First-principles data

DFT-r2SCAN run on Nb5Pd4P4 (I4/m) finished: density = 8.62 g/cm3, signed distance to the hull of all other phases (positive above) = 18 meV per atom, atomisation energy per atom = 5.60 eV per atom, density of states at the Fermi level = 0.41 per eV per atom
r2SCAN+rVV10 run on Ag2BeSnSe4 (I-42m) finished: density = 5.68 g/cm3, signed distance to the hull of all other phases (positive above) = 54 meV per atom, atomisation energy per atom = 3.46 eV per atom
DFT-r2SCAN run on NiPtGe2 (P2_1/m) finished: density = 11.11 g/cm3, signed distance to the hull of all other phases (positive above) = -11 meV per atom, atomisation energy per atom = 4.90 eV per atom, density of states at the Fermi level = 0.38 per eV per atom
DFT-r2SCAN run on Tl2SnS3 (Cmcm) finished: density = 6.10 g/cm3, signed distance to the hull of all other phases (positive above) = 11 meV per atom, atomisation energy per atom = 3.22 eV per atom; vs observed: Tl2SnS3 (monoclinic, C2/m): density 6.3 g/cm³ (calculated from lattice parameters, X-ray density)
r2SCAN+rVV10 run on Cd2SnO4 (Pbam) finished: density = 7.70 g/cm3, signed distance to the hull of all other phases (positive above) = -18 meV per atom, atomisation energy per atom = 4.12 eV per atom
r2SCAN+U run on InGaO3 (Pnma), no spin finished: density = 7.35 g/cm3
r2SCAN+U run on Ag2Mn2Fe(PO4)3 (C2) finished: density = 4.81 g/cm3, signed distance to the hull of all other phases (positive above) = -9 meV per atom
DFT-r2SCAN run on TiMn2Ga5 (I4/mmm) finished: density = 7.24 g/cm3, signed distance to the hull of all other phases (positive above) = 10 meV per atom, atomisation energy per atom = 3.47 eV per atom, density of states at the Fermi level = 0.31 per eV per atom
DFT-r2SCAN run on RbInTe (Pnma) finished: density = 4.43 g/cm3, signed distance to the hull of all other phases (positive above) = 92 meV per atom, atomisation energy per atom = 2.56 eV per atom
DFT-r2SCAN run on tetragonal Fe2B (I4/mcm) finished: density = 7.41 g/cm3, signed distance to the hull of all other phases (positive above) = -28 meV per atom, atomisation energy per atom = 5.42 eV per atom, density of states at the Fermi level = 0.51 per eV per atom; vs observed: density 7.3 g/cm³ (tetragonal)
DFT-r2SCAN run on Ag3P11 (Cm) finished: density = 3.84 g/cm3, signed distance to the hull of all other phases (positive above) = -6 meV per atom, atomisation energy per atom = 3.33 eV per atom; vs observed: density 3.88 g/cm³ (monoclinic, X-ray density, X-ray diffraction)
r2SCAN+U+rVV10 run on Mn2GeI6 (P-31m) finished: density = 5.04 g/cm3, signed distance to the hull of all other phases (positive above) = 0 meV per atom